Calculated properties

Compound, Symmetry, System, Method, Result
Re3CdGe2, P6/mmm, -, r²SCAN, C33 325.7 GPa; C44 60.80 GPa; Hill-averaged Poisson ratio 0.308; aggregate compressional wave velocity V_P 4.971 km/s; transverse wave speed c_T in a polycrystalline solid 2.616 km/s; Debye temperature Θ_D from the average sound velocity 333.1 K
ThIrAl, P31m, "Ru substituting for Ir (next to 3 Al and 6 Th), 1 in 9", HISS, DOS near E_F (about ±0.4 eV) 0.442 states/eV per atom